DFT results

ZnPd3O6 in Cmmm, no. 65, -1.5% [010] uniaxial strain / hybrid DFT (HSE06) / a: 7.128 Å / cell length b: 9.737 Å / c-axis length: 3.104 Å / ρ_calc: 7.410 g cm⁻³ / mean NN distance: 1.983 Å / minimum first-shell coordination distance d_min of O: 1.939 Å
Ca6SnSiO2 in P4/mmm / SG4 / lowest optical-branch frequency at the BZ center (negative for an imaginary mode): 56.25 cm-1